compound	system	theory	remark	¹⁷O C_Q [MHz]	quadrupolar asymmetry
amorphous InGaZnO4	O atom (bonded to 1 In, 1 Ga and 2 Zn; 2.80 Å from the defect) at interstitial H (charge -1; as a hydroxyl; nearest metals Ga at 2.3 Å, Ga at 2.4 Å, Ga at 2.7 Å, Zn at 2.7 Å and Zn at 2.7 Å)	r2SCAN	such values missed their lab check; a learned potential made the glass; the structure isn't a minimum in HSE06; it may ionize in a larger cell; metals trap two of the electrons, and in HSE06 such forms are almost never as stable as charge +1; includes a lasting rearrangement of the glass	-2.38	0.84